compound; symmetry; system; method; remark; result
cristobalite-like germanium diselenide; I4̄2d, #122; Mg at an interstitial site (Mgᵢ); r²SCAN+rVV10; -; "Mg–Se nearest-neighbour bond length for charge +2 2.60 Å; Mg–Se nearest-neighbour bond length for charge 0 2.53 Å"
2H-WSe2; P63/mmc; interstitial Mg; DD-RSH-CAM; -; Mg–Se nearest-neighbour bond length for charge +2 2.59 Å
2H-molybdenum diselenide; P6₃/mmc, #194; Mg dopant on a Mo site (Mg(Mo)); r²SCAN+rVV10; -; "Mg–Se nearest-neighbour bond length for charge 0 2.61 Å; magnesium displacement from the lattice site in the 0 charge state 0.01 Å"
GeAsSe; Pnna, #52; Mg at an interstitial site (Mgᵢ); hybrid DFT (HSE06); this charge state isn't settled; "Mg–Se nearest-neighbour bond length for charge +2 2.57 Å; Mg–Se nearest-neighbour bond length for charge 0 2.57 Å; Mg–Se nearest-neighbour bond length for charge -2 2.58 Å"